Simulation summary

* BaHg2TcF8 in P-1: r²SCAN magnetic moment 0.00 Bohr magnetons per atom
* RhIr2Al8 in Immm: r²SCAN NN Ir–Al separation 2.58 angstrom, NN Rh–Al separation 2.61 angstrom
* ZrNiRh2 in P4/mmm: r²SCAN small-sphere absorption in water over the 400–700 nm range 8.0 μm²/μm³, small-sphere absorption in water over the 700–1350 nm range 4.9 μm²/μm³
* C2H8N4O4Se in P-1: r²SCAN with spin–orbit coupling SOC-induced valence-band spin splitting 0.00 meV, VB spin-splitting coefficient α 0.00 eV Å, spin-splitting energy ΔE (CB) 0.00 meV, spin-splitting coefficient αCB 0.00 eV Å